Calculated properties

Within GLLB-SC, ordered Mo0.5W0.5S2 (No. 8) is found to have a m_h* (harmonic average over directions) of 0.682 m_e. A C_B center (site 1 of 2) in Sc3YB8 (No. 191) (1/16 substitution) was studied in GGA-PBEsol, where its substitution energy equals 0.41 eV. ordered Sb2S1.5Se1.5 (No. 26) was studied in r2SCAN+D4 (remark: doubtful: it includes the strain energy of another functional's geometry), where its ΔE_f equals -0.31 eV per atom. ZnCd2Te3 (No. 156) was studied in rev-vdW-DF2 (remark: doubtful: it includes the strain energy of another functional's geometry), where its ΔE_f equals -0.38 eV per atom. A Si_Hf^0 center in HfSiC2 (No. 160) (28-atom simulation cell, with respect to the elemental phases) was studied in GGA-PBE, where its energy of formation equals 0.19 eV. An atomically thin sheet of HgSbS3 was studied in GGA-PBE, where its ionisation energy equals 6.17 eV. the (100) ordered ZnS0.6Se0.4 surface (No. 5) (17.3 Å thick layer) was studied in GGA-PBEsol, where its calculated E_g^dir equals 1.322 eV. Within GGA-PBEsol, the (11-20) AlGaAsSb surface (No. 156) (4.2 Å thick layer) is found to have an ionisation energy of 5.39 eV. Experiment gives ZrO2 (tetragonal, P42/nmc) a mean surface energy of 0.9 J/m² (nanostructure, surface enthalpy, nanocrystalline samples, area from XRD crystallite size, oxide melt solution calorimetry). Within RPBE, the (100) tetragonal ZrO2 surface (7.2 Å thick layer) (remark: doubtful: it includes the strain energy of another functional's geometry) is found to have a surface formation energy of 0.93 J/m². Within GGA-PBEsol, AlScBiLaO6 (No. 146) is found to have a conduction-band effective mass of 0.50 m_e. Within MACE-MPA-0 (machine-learned potential), a V_As^0 center (site 3 of 3) in ordered AlP0.5As0.5 (No. 8) (48-atom simulation cell, with respect to the elemental phases) is found to have an energy of formation of 3.34 eV. Experiment gives TiO2 (rutile, P42/mnm) a mean surface energy of 2.2 J/m² (surface enthalpy). The (100) surface of TiO2(B) (C2/m) (5.9 Å film) was studied in LDA (remark: doubtful: it includes the strain energy of another functional's geometry), where its surface formation energy equals 0.66 J/m². An atomically thin sheet of SnNbS4 was studied in GGA-PBEsol, where its average nearest-neighbor distance ⟨d_NN⟩ equals 2.486 Å, its height difference Δz between the highest and lowest atoms equals 2.893 Å, its mean Sn–neighbor distance (6 nearest neighbors) equals 2.589 Å and its mean Nb–neighbor distance (6 nearest neighbors) equals 2.472 Å. Within MACE-MPA-0 (machine-learned potential), FePtSb (P-62m) is found to have a mean atomic volume of 17.1 Å3/atom. NbTl3S2Se2 (No. 42) was studied in GGA-PBE, where its length of lattice vector a equals 10.82 Å, its cell parameter along the b axis equals 11.59 Å, its unit-cell parameter c equals 7.970 Å, its mass density equals 6.170 g/cm^3, its average nearest-neighbor distance ⟨d_NN⟩ equals 2.646 Å and its mean Nb–neighbor distance (4 nearest neighbors) equals 2.355 Å. An atomically thin sheet of InSbSe3 (No. 160) (layer count 2) was studied in PBEsol+D3(BJ) (remark: doubtful), where its ionisation energy equals 5.69 eV. Within GGA-PBE, a Hg_In center in Al3GaInN5 (No. 160) (1/4 substitution) is found to have a substitution energy of 2.92 eV. Within GGA-PBEsol, a film, in (0001) orientation, of Rh (thickness of about 11 Å, with substitution of the outermost Rh by Ru) is found to have an E_vac − E_F of 5.41 eV. A film, in (001) orientation, of Nb (thickness of about 12 Å, with substitution of the outermost Nb by Mo) was studied in GGA-PBE, where its calculated bandgap energy equals 0.00 eV. Within LDA, AlAgCu4 (No. 6) is found to have an electronic DOS in a window of about ±0.4 eV centered on the Fermi energy of 0.303 states/eV per atom. Within GGA-PBEsol, the (10-10) surface of CoFe (R-3m) (5.7 Å film) (remark: doubtful) is found to have an electronic DOS in a window of about ±0.2 eV centered on the Fermi energy of 1.084 states/eV per atom. Si3C2Ge (C2) was studied in SevenNet-0 (machine-learned potential), where its lowest zone-centre optic mode frequency (negative when imaginary) equals 108.6 cm^-1. Within GGA-PBE, La substituting for Mg (site 2 of 2) in MgZnO2 (P3m1) (12.5% La) is found to have a length of lattice vector a of 3.373 Å, a unit-cell parameter c of 10.52 Å, an average of the 4 shortest interatomic distances from the doping site of 2.253 Å and a volumetric strain based on volume per atom of 5.612 %. Within GGA-PBE, a film, in (0001) orientation, of In2O3 (slab thickness of about 10 Å) is found to have a calculated E_g^dir of 1.512 eV.